Formula; Case; Method; Remark; ω_max of the defect (harmonic, host fixed) [cm^-1]; Bader charge on that F atom [e]
one F atom replacing one O atom in a-InGaZnO4; charge +1, as a fluoride ion, with F bonded to Zn at 2.11 Å, In at 2.18 Å, Ga at 2.25 Å; r²SCAN; a learned potential made the glass; 355; -0.81
substitutional F on the O site in amorphous In-Ga-O (In:Ga = 3:1); charge state +1, F⁻ ion bound to one Ga at 1.86 Å and one In at 2.18 Å; r²SCAN; a learned potential made the glass; 481; -0.79
fluorine-on-oxygen substitutional defect in amorphous indium-gallium-zinc oxide (In:Ga:Zn molar ratio of 1:1:4); charge +1, as a fluoride ion, with F bonded to Ga at 1.90 Å, Zn at 2.13 Å, In at 2.44 Å; r²SCAN; a learned potential made the glass; 413; -0.80
interstitial F in amorphous In-Ga-Zn oxide (In:Ga:Zn = 1:4:1); charge -1, as a fluoride ion, with F bonded to Ga at 1.94 Å, In at 2.32 Å; r²SCAN; a learned potential made the glass; 398; -0.81